First-principles data

crystal; space group; case; theory; remark; result
In; -; (110) surface slab, thickness ≈ 13 Å, W substituted for the outermost In; DFT-PBE; -; density of states within about 0.2 eV of the Fermi energy 1.130 states/eV per atom
Cu2Sb-type Fe2As; -; (100) surface plane, film thickness 3.7 Å; DFT-PBE; -; "density of states within about 0.2 eV of the Fermi energy 0.821 states/eV per atom; spin polarisation of the electronic states near the Fermi level -26.70 %; highest spin moment of any atom 2.431 μ_B"
Cr3GeN; P-42_1m; (100) surface plane, film thickness 10.6 Å; DFT (LDA); doubtful: the average over energy may be far from the value at the Fermi level itself, and can even change the other way; density of states within about 0.2 eV of the Fermi energy 0.995 states/eV per atom
Pd2InSb; -; (100) surface slab, around 8 Å in thickness, indices relative to the ordered structure's axes, outermost In exchanged for Au; WC; -; density of states within about 0.2 eV of the Fermi energy 0.607 states/eV per atom
Fe3PtNi2; Cmmm; (100) surface plane, film thickness 5.5 Å; DFT-PBE; -; "density of states within about 0.2 eV of the Fermi energy 1.035 states/eV per atom; spin polarisation of the electronic states near the Fermi level -63.81 %; highest spin moment of any atom 3.078 μ_B"
YSc; P-6m2; (11-20) surface plane, film thickness 10.3 Å; DFT-PBEsol; -; density of states within about 0.2 eV of the Fermi energy 2.022 states/eV per atom
C1b MnPtSb; -; (110) surface plane, film thickness 11.0 Å; DFT-PBE; -; "density of states within about 0.2 eV of the Fermi energy 0.410 states/eV per atom; spin polarisation of the electronic states near the Fermi level 41.01 %; highest spin moment of any atom 3.970 μ_B"
Cu; -; -; DFT (LDA); -; "density of states within about 0.2 eV of the Fermi energy 0.288 states/eV per atom; average Fermi velocity 11.11 10⁵ m/s"
Cu3Au-type MnNi3; -; (111) surface plane, film thickness 4.0 Å; DFT-PBEsol; -; "density of states within about 0.2 eV of the Fermi energy 1.184 states/eV per atom; spin polarisation of the electronic states near the Fermi level -49.20 %; highest spin moment of any atom 3.562 μ_B"
TaB; -; (001) surface slab, thickness ≈ 8 Å, W substituted for the outermost Ta; DFT-PBEsol; -; density of states within about 0.2 eV of the Fermi energy 0.545 states/eV per atom
PdIn2; I4/mmm; (010) surface plane, film thickness 3.7 Å; DFT-PBEsol; -; density of states within about 0.2 eV of the Fermi energy 0.508 states/eV per atom
Ti2SiGe; C2/m; (100) surface plane, film thickness 8.7 Å; DFT (LDA); -; density of states within about 0.2 eV of the Fermi energy 0.753 states/eV per atom